Computed values

Crystal, Symmetry, System, Theory, Remark, Surface energy [J/m²]
In3GaAs4, P3m1, "(11-20) surface, 8.4 Å film", rev-vdW-DF2, doubtful: it includes the strain energy of another functional's geometry, 0.50
orthorhombic ScPdCu(100) surface, Cmcm, 4.2-Å-thick slab, r²SCAN, -, 1.53
monoclinic Ag4Zn(001) surface, C2/m, 9.0-Å-thick slab, r²SCAN+SOC, doubtful: it includes the strain energy of another functional's geometry, 1.13
tetragonal Sc3Pd2(100) surface, P4/mbm, 3.6-Å-thick slab, BLYP, doubtful: it includes the strain energy of another functional's geometry, 1.27
BaSiF6, R-3m, "(11-20) surface, 14.4 Å film", HSE, -, 0.26
monoclinic Ba4PtAg2(110) surface, C2/m, 4.5-Å-thick slab, GGA-PBEsol, -, 0.57
ZnBi2O4, C2/m, "(010) surface, 6.8 Å film", GGA-PBEsol, -, 0.60
hexagonal Hf2V3Fe(10-10) surface, P63/mmc, 4.4-Å-thick slab, HSE, doubtful: it includes the strain energy of another functional's geometry, 2.38
monoclinic ordered Ga0.6Al0.4P(100) surface, C2, 8.6-Å-thick slab, LDA, doubtful: it includes the strain energy of another functional's geometry, 1.49
low-temperature triclinic IrTe2(100) surface, -, 9.1-Å-thick slab, HISS, doubtful: it includes the strain energy of another functional's geometry, 0.95
IrRh, Pmmn, "(010) surface, 11.4 Å film", rev-vdW-DF2, doubtful: it includes the strain energy of another functional's geometry, 3.06
orthorhombic Mg2ZnS2Se(110) surface, Cmc21, 18.0-Å-thick slab, PET-MAD-S 1.6 (machine-learned potential), -, 0.50